Within HISS, a Si dangling bond (backed by three Si, a model of the Pb1 centre) near the interface of SiO2 on Si(001) (model 4) (0.8 Å into the Si from interface 2, Fermi level at the VBM of Si, against H2 molecules) (remark: one site in one model; not checked against measurements) is found to have a ΔEf (q = +1) from the H-terminated site of 1.13 eV, a ΔEf (q = 0) from the H-terminated site of 1.15 eV and a ΔEf (q = -1) from the H-terminated site of 2.51 eV. Within r2SCAN-D4//ωB97X-D3(BJ), the gas-phase dissociative ionization e⁻ + B(CF3)2 → B(CF3)⁺ + CF3 + 2 e⁻ (remark: not checked against measurements) is found to have a thermochemical threshold at 0 K of 13.26 eV. Within harmonic transition-state theory on optB88-vdW//rev-vdW-DF2, the reaction RuO4* → RuO3* + O* on Ru(0001) precovered with 5.9 O per nm² (1.02 nm² cell) (remark: the same calculation in rev-vdW-DF2 missed its lab check on clean surfaces' barriers; no saddle was found on the path; may be too fast, as any rise to the separated fragments isn't counted) is found to have a base-10 logarithm of the reaction probability per incident gas molecule at 300 °C, if not blocked by the layer of 0.0. Interstitial C in monoclinic HfO2 (P21/c) (net spin 1 μB at charge +3 and 0 μB at charge +2, in a metastable form at charge +2) was studied in HSE (remark: one charge is never the lowest (negative U); such energies were too low in their lab check), where its vertical PL energy, conduction band electron captured by the defect at q = +3 equals 1.49 eV and its E_opt (vertical), electron photoionization to the conduction band from charge +2 equals 5.21 eV. Within harmonic transition-state theory on r2SCAN+rVV10//rev-vdW-DF2, SiF3CH3* → CH3* + SiF3* on Si-terminated C54-TiSi2(111) (remark: the same calculation in rev-vdW-DF2 missed its lab check on barriers) is found to have a log10 of the rate constant of the forward reaction in s⁻¹ at 200 °C of -5.6, a log10 of the rate constant of the forward reaction in s⁻¹ at 300 °C of -2.6, a log10 of the rate constant of the forward reaction in s⁻¹ at 400 °C of -0.5, a log10 of the site-normalized backward rate constant in s⁻¹ at unit coverages, 300 °C of -1.4 and a log10 γ at 300 °C, γ = reaction probability per gas-surface collision of -15.8. Within r2SCAN+rVV10, AlMe2(OiPr) adsorbed on hydroxylated α-Al2O3(0001), with 15.3 bridging OH per nm² (associative (non-dissociative) adsorption at 0.73 nm⁻²) is found to have a surface distortion energy of 0.52 eV, an adsorbate strain energy (distortion/interaction analysis) of 0.94 eV, an interaction energy of the strained adsorbate and surface in the distortion/interaction analysis of -3.71 eV and a non-local dispersion part of the adsorption energy of -0.53 eV. the gas-phase dissociative ionization e⁻ + Ir(C5Me5) → Ir + C5Me5⁺ + 2 e⁻ was studied in r2SCAN-D4//ωB97X-D3(BJ) (remark: not checked against measurements; includes a large, rough spin-orbit shift; a ground state's spin is unsure), where its thermochemical threshold at 0 K equals 9.82 eV. W_i in GaAs (q = 0) was studied in r²SCAN, where its average Bader charge of 4 Ga atoms 2.6 Å from the defect center equals 0.60 e, its average Bader charge of 6 As atoms 2.9 Å from the defect center equals -0.72 e, its average Bader charge of 5 Ga atoms 4.7 Å from the defect center equals 0.67 e and its average Bader charge of 4 As atoms 5.0 Å from the defect center equals -0.63 e. Within GGA-PBEsol, one W atom adsorbed on Si(111) with each topmost Si atom capped by a single Cl (remark: the same calculation in r2SCAN+rVV10 missed its lab check on metal adatoms) is found to have an energy change on adsorbing an isolated atom on the surface (negative if bound) of -5.518 eV. Within scalar-relativistic r2SCAN, the isolated neutral Pt–Bi diatomic system (most stable electronic state found, plus sign indicates excess positive charge on the Bi side) is found to have a dipole moment at R = 0.45 Å of -0.45 D, a dipole moment at R = 0.5 Å of 1.27 D, a dipole moment at R = 0.6 Å of 2.35 D, a dipole moment at R = 0.7 Å of 2.53 D, a dipole moment at R = 0.8 Å of 2.67 D and a dipole moment at R = 0.9 Å of 2.74 D. the gas-phase reaction Mo(MeCp)(CO)2(NO) + Si(OH)4 → Mo(OSi(OH)3)(CO)2(NO) + MeCpH (second reactant: a molecular model of a silanol, in a model with no Si-H; surface modeled: silica; MeCpH: 1-methylcyclopentadiene) was studied in PW6B95-D3(BJ)//ωB97X-D3(BJ) (remark: not checked against measurements; the saddle lies below the separated products; another of the model's groups binds in the highest saddle, which may lie too low; part of the path wasn't followed, so the barrier may be higher), where its ΔH‡(298 K) relative to separated reactants on the singlet surface equals 108.1 kJ/mol. Within ωB97M-V//ωB97X-D3(BJ), gaseous Si(NH2)4 (name: tetraaminosilane) is found to have a weight of N-centered 2p orbitals in the vertical-ionization hole orbital of 98 % and a √⟨r²⟩ of the orbital emptied upon vertical ionization of 2.0 angstrom. Within r2SCAN+rVV10//rev-vdW-DF2, the decomposition of chemisorbed or physisorbed CH3I to surface-bound CH3 and I on Al/Co-terminated CoAl(110) (remark: the same calculation in rev-vdW-DF2 missed its lab check; the energy of spin polarization is rev-vdW-DF2's; the program warned about an electronic state; the slab's lower magnetic state isn't used) is found to have a forward activation barrier from the adsorbed reactant of 0.58 eV and a transition-state energy relative to the gas-phase reactant of -0.66 eV. The removal of one surface atom as Cu(g) on initially unpassivated copper (111) surface with hydrogen adsorbed to an areal density of 6.1 atoms/nm² (0.66 nm² surface cell) was studied in RPBE//r2SCAN+rVV10 (remark: not checked against measurements; an upper bound), where its removal energy at the easiest site found, with any ligands taken from the surface equals 3.70 eV. The 14 O atoms (those within 4 Å of the defect) at an O vacancy holding one H (charge +1; as H on metal; the missing O was bonded to 2 Ga and 2 Zn; nearest metals Zn at 1.7 Å, Ga at 1.7 Å, Ga at 2.3 Å, Zn at 2.6 Å and Zn at 3.6 Å) in amorphous form of InGaZnO4 was studied in r²SCAN (remark: not checked against measurements; a learned potential made the glass; without the cell's charged background, about 0.2 eV higher per unit of positive charge), where its mean initial-state ΔEB(O 1s) relative to the same atoms with no defect equals -0.04 eV. Within PBEsol on r2SCAN geometries, the intrinsic stacking fault (ISF) on (111) in CdTe (No. 216) (at an electron carrier density ne of 2×10^20 cm^-3) (remark: not checked against measurements) is found to have a fault energy per unit area of 13.2 mJ/m². Within ωB97M(2) with measured sublimation enthalpies, the reaction Rh(cod)Cp(g) + 69/2 O3(g) → Rh(s) + 13 CO2(g) + 69/2 O2(g) + 17/2 H2O(g) (cod: 1,5-cyclooctadiene) (remark: the same calculation in ωB97M-V missed its lab check) is found to have an enthalpy of reaction at 298 K of -138.78 eV. Within RPBE//r2SCAN+rVV10, the reaction Al* + F* + HBr(g) → AlBr* + HF(g) at a top Al atom (originally bonded to 5 F) on 5-coordinate surface site on α-AlF3(01-12) (1.92 nm² surface cell) (remark: not checked against measurements; a state may be metastable) is found to have a ΔE_uptake of the ligand of 1.24 eV. Within HISS, (O2)_i in amorphous In–Ga–Zn–O (In:Ga:Zn = 4:1:1) (mean for sites next to voids, Fermi energy at the conduction band edge, with respect to gaseous O2) (remark: a learned potential made the glass; not checked against measurements, and a related check on crystals missed; without dispersion) is found to have a charged-state formation energy (q = 0) of 1.00 eV, a charged-state formation energy (q = -1) of -0.10 eV and a charged-state formation energy (q = -2) of -0.89 eV. Within rev-vdW-DF2 with spin-orbit coupling, a 3-layer stack of InSe in AbbA BccB CaaC stacking (sites lettered from the bottom, anions in capitals) (remark: not checked against measurements) is found to have an E_VBM − E_vac (top-side vacuum, k at 0.15 of Γ→K) of -5.678 eV, a fraction of the VBM probability density in layer 1 from the bottom of 26 %, a fraction of the VBM probability density in layer 2 from the bottom of 46 %, a fraction of the VBM probability density in layer 3 from the bottom of 27 %, a conduction band minimum at Γ relative to the top vacuum level of -4.980 eV and a layer 1 character of the conduction-band minimum (bottom layer = 1) of 30 %. One NH3 molecule in low-k organosilicate glass (SiCOH) with a 2:3 CH3:Si ratio (Si27C18O45H54 supercell) (lowest-energy interstitial site of one cell, centre 1.19 Å from the nearest pristine host atom, shortest nonbonded contact H···H 2.44 Å, static configuration) was studied in r2SCAN+rVV10 (remark: the glass is a bond-switching model), where its harmonic wavenumber ν̃ of the highest-frequency guest mode in a rigid glass matrix equals 3550 cm⁻¹, its harmonic vibrational frequency of the guest's 2nd highest mode with the glass atoms frozen equals 3550 cm⁻¹, its 3rd highest harmonic vibrational wavenumber of the guest in the rigid glass equals 3430 cm⁻¹, its ω_harm of the guest (4th highest mode, fixed host) equals 1640 cm⁻¹, its ω_harm of the guest (5th highest mode, fixed host) equals 1640 cm⁻¹ and its ω_harm of the guest (6th highest mode, fixed host) equals 1060 cm⁻¹. Within GGA-PBEsol, V_Si at the Zr-terminated (110) surface of CuAl2-type Zr2Si (unreconstructed, termination with the lowest surface energy) (remark: the same calculation in r2SCAN missed its lab check on pure metals' adatoms; its lowest form is Zr vacancy plus Zr on Si's site; this ideal face wouldn't be stable in equilibrium) is found to have a migration energy along [001] of 0.69 eV, an Ea of diffusion ∥ [001], formation energy included, stoichiometric crystal at 300 °C of 2.12 eV, a migration barrier along [001] relative to the lowest metastable state on the path of 0.65 eV, an Em⊥, migration barrier perpendicular to the [001] direction of 1.27 eV, a ΔEf + ΔEm for diffusive transport perpendicular to [001], stoichiometric crystal at 300 °C of 2.70 eV and a saddle-point energy for hopping across [001], referenced to the unreconstructed defect of 1.23 eV. tetragonal (P42/nmc) Hf0.5Zr0.5O2 with Tm on 18.8% of the cation sites and compensating vacancies on 4.69% of the O sites (stress-free, one quasi-random Hf13Zr13Tm6O61 cell) was studied in DFT-LDA (remark: the same calculation in r2SCAN+rVV10 missed its lab check; nearer to cubic than to tetragonal), where its mean static dielectric constant at fixed strain equals 31.1, its lowest principal static dielectric constant at constant strain equals 27.3, its median principal value of the static relative permittivity tensor, constant strain equals 32.5 and its largest principal static dielectric constant at fixed strain equals 33.5. hexafluorobutadiene adsorbed on bare W(110) (coverage 0.88 per nm², reacted: split into 3 × F (on W) and C4F3 (on W), 3 C-F bonds opened) was studied in r2SCAN+rVV10 (remark: this method missed its lab check; other products may be lower), where its reactive adsorption energy relative to the gas-phase molecule (negative = exothermic) equals -9.31 eV. Within RPBE//rev-vdW-DF2, the elementary step Al(C2H5)3Cl* → Al(C2H5)2Cl* + C2H5* on IrAl(110) with mixed Al/Ir termination (remark: this method puts whole depositions too far uphill; a bond is so stretched that an adsorbate may be little more than its pieces) is found to have an energy change of the surface reaction, each species adsorbed on its own of -1.21 eV. P randomly substituted for Ta in Ta (No. 229) (c = 12.0/100 per lattice site) was studied in GGA-PBEsol (remark: the lattice partly rebuilt itself on relaxing), where its g(EF), electronic density of states per atom at the Fermi level equals 0.86 states/(eV atom). Within r2SCAN+rVV10, initially bare Al(110), after adsorbing 6.7 Cl per nm² (0.90 nm² cell) (remark: from a provisional projection) is found to have a mean Cl-Al ICOHP for added Cl bonded to 2 Al of -4.03 eV and an ICOBI-derived mean bond order of Cl–Al bonds formed by added Cl having 2 Al in the first coordination shell of 0.50. Within optB86b-vdW on r2SCAN geometries, gallium diffusion by exchange with a vacancy in NiAl (No. 221) (Al-site substitutional–vacancy pair, vacancy also on the Al site) (remark: not checked against measurements) is found to have an Eb(solute–vacancy), with Eb > 0 for attraction of 0.09 eV. Within RPBE on r2SCAN geometries, an Nb atom dissolved interstitially in amorphous TaN (relaxed from the largest voids, site-averaged) (remark: not checked against measurements; a learned potential made the glass) is found to have a solution energy referenced to bulk Nb of 0.43 eV. wurtzite AlN with Si on 6.25% of the cation sites and compensating vacancies on 2.08% of the cation sites ((0001) film at +3% biaxial strain, one quasi-random Al44Si3N48 cell) was studied in r2SCAN+rVV10, where its effective number of nearest neighbors of Al equals 4.0, its average first-shell bond length of Al equals 1.913 angstrom, its effective number of nearest neighbors of Si equals 3.9, its average first-shell bond length of Si equals 1.786 angstrom, its effective number of nearest neighbors of N equals 3.9 and its average first-shell bond length of N equals 1.902 angstrom. the gas-phase reaction ZnH(OiPr) → ZnH + OiPr was studied in a collision-limit estimate on r2SCAN-D4//PBE0-D3(BJ) (remark: not checked against measurements), where its upper limit of log10 k∞ (k∞ in s⁻¹) at 200 °C equals -21.1, its upper limit of log10 k∞ (k∞ in s⁻¹) at 300 °C equals -14.3 and its upper limit of log10 k∞ (k∞ in s⁻¹) at 400 °C equals -9.5. Within ωB97M-V/SMD//B3LYP-D4, the Si(NH2)2(OH)-NHSiH3 + H2SO4 reaction in water (Si–N bond breaking, silicon nitride cluster model) (3 extra explicit H2O, [preassociated etchant] = 1 M, associative mechanism) (remark: this method missed its lab check) is found to have an electronic energy ΔE of the product complex referenced to the free reactants of -188.9 kJ/mol.